ordered In0.5Ga0.5P (P4/mmm) by PBE → atomic volume 20.7 A^3/atom